DFT results

NiCa in P6₃/mmc, #194 | PBEsol | E_f 0.0 eV atom⁻¹
PbSnSSe in R3m, -3% biaxial strain in the (0001) plane | SevenNet-0 (machine-learned potential) | strain energy per atom 6.212 meV/atom | average in-plane stress (tensile positive) -1.178 GPa